slab of Si(111) whose top-layer atoms are each capped with one H, etch step (*Si)GeH2(OH) + HCl(g) → *SiH + GeH2Cl(OH)(g) (HCl breaking the last Ge-Si back bond), simulation cell of 1.15 nm²; transition-state theory on HSE06-D3(BJ)//r²SCAN+rVV10 with a ωB97M-V cluster correction (remark: r2SCAN+rVV10 missed its lab check on barriers); log10 of the forward rate per vacant site (s⁻¹) from the gas at a reactant partial pressure of 1 Torr and 25 °C: -23.3; log10 of the forward rate per vacant site (s⁻¹) from the gas at a reactant partial pressure of 1 Torr and 250 °C: -12.2; log10 of the forward rate per vacant site (s⁻¹) from the gas at a reactant partial pressure of 1 Torr and 600 °C: -6.2; log10 of the rate constant in s⁻¹ for reaction from the adsorbed state at 25 °C: -19.4; log10 of the rate constant in s⁻¹ for reaction from the adsorbed state at 250 °C: -5.8; log10 of the rate constant in s⁻¹ for reaction from the adsorbed state at 600 °C: 1.4
SiO2(101) surface (α-cristobalite) bearing 4.9 OH/nm² as single silanols, reaction O-Hf(OiPr)3* + H2O → O-Hf(OH)(OiPr)2* + iPrOH (co-reactant's ligand exchange; following O-H* + Hf(OiPr)4 → O-Hf(OiPr)3* + iPrOH; the grafted Hf is bonded to one O and one OH of the surface), A = 1.63 nm² per surface cell; transition-state theory on RPBE//r²SCAN+rVV10 (remark: r2SCAN+rVV10 missed its lab check on barriers; the products lie above the transition state; the reference surface relaxed to a lower form); log10 of the rate in s⁻¹ per unoccupied site for gas-phase reactant at 1 Torr crossing the barrier at 300 °C: 0.1; log10 of the rate in s⁻¹ per unoccupied site for gas-phase reactant at 1 Torr crossing the barrier at 400 °C: 0.4; log10 of the rate constant in s⁻¹ from the adsorbed state at 100 °C: 6.7; log10 of the rate constant in s⁻¹ from the adsorbed state at 200 °C: 7.9; log10 of the rate constant in s⁻¹ from the adsorbed state at 300 °C: 8.7; log10 of the rate constant in s⁻¹ from the adsorbed state at 400 °C: 9.3